DFT results

PET-OMat-S (machine-learned potential) gives FeGe2 (I4/mcm) an average volume per atom of 15 Å³/atom. PBEsol predicts that a (010) film of AcLaS4 (about 8 Å thick (on the ordered crystal's own axes), with Sc for the outermost Ac) has an ionization energy of 4.7 eV. HSE06 gives the (001) face of TaV5W6 (Immm, No. 71) (thickness t = 6.5 Å) (remark: doubtful: it includes the strain energy of another functional's geometry) a surface energy σ of 3.5 J/m^2. r2SCAN gives a (10-10) film of Zr6CuAs2 (about 13 Å thick (on the ordered crystal's own axes), with Ti for the outermost Zr) (remark: doubtful) an E_vac − EF of 3.6 eV. vdW-DF3-opt1 predicts that the (10-10) surface of Au2Cu (P-62m) (19.5 Å film) has a near-Fermi-level density of states (DOS, window half-width ≈ 0.2 eV) of 0.300 states/eV per atom. r2SCAN predicts that a neutral vacant Te site (VTe) in Na2SiTeO6 (R3, No. 146) (cell size N_atoms = 40) (remark: doubtful: two programs disagree under PBEsol) has a total spin magnetic moment of the cell of 6 Bohr magnetons. BLYP predicts that the (11-20) face of PdAuSnBi (P3m1, No. 156) (thickness t = 8.6 Å) has a near-Fermi-level density of states (DOS, window half-width ≈ 0.2 eV) of 0.505 states/eV per atom. HSE06 gives CoAg (P-3m1) (remark: doubtful: it includes the strain energy of another functional's geometry) a formation energy per atom of 0.1 eV/atom. r2SCAN gives neutral antisite Zn on the Pt sublattice (ZnPt) in SrMgPt2Zn (I-4m2, No. 119) (cell size N_atoms = 25) a near-Fermi-level density of states (DOS, window half-width ≈ 0.4 eV) of 0.365 states/eV per atom. r²SCAN+D3(BJ)-ATM predicts that V2AlC (R3m, No. 160) has a computed Eg of 0.0 eV. Experimentally, V2AlC (MAX phase, P63/mmc) has a band gap of 0 eV (a metal, no gap). HSE12s gives Ge-site Pb (PbGe) (site 1 of 2) in Ba4Ge2O (P2_1/m, No. 11) (sublattice concentration 1/8) a near-Fermi-level density of states (DOS, window half-width ≈ 0.4 eV) of 0.247 states/eV per atom. B3PW91 predicts that AsOF (Pna2_1, No. 33) has a computed largest gap near EF of 5.819 eV and a computed E_LUMO − E_HOMO of 5.819 eV. r²SCAN+D3(BJ) gives a neutral vacant O site (VO) (site 2 of 7) in Na2S2O7 (P-1, No. 2) (44-atom host supercell, chemical potentials taken from the elemental phases) an E_form of 2.7 eV. N12 gives a neutral vacant Ni site (VNi) (site 1 of 2) in Ni2AuCu (I-4m2, No. 119) (cell size N_atoms = 32) a near-Fermi-level density of states (DOS, window half-width ≈ 0.4 eV) of 1.353 states/eV per atom, a DOS spin polarization near EF of -19.74 %, a total spin magnetic moment of the cell of 2.958 Bohr magnetons and a largest single-site spin moment (m_max) of 0.222 Bohr magnetons. HISS+SOC gives the (001) surface of SrScAgTe3 (P21/m) (9.5 Å film) a computed minimum vertical band gap of 1.889 eV. r2SCAN gives a neutral P vacancy in Sr2Pd5P2 (P4/mmm) (36-atom cell) a near-Fermi-level density of states (DOS, window half-width ≈ 0.4 eV) of 0.347 states/eV per atom.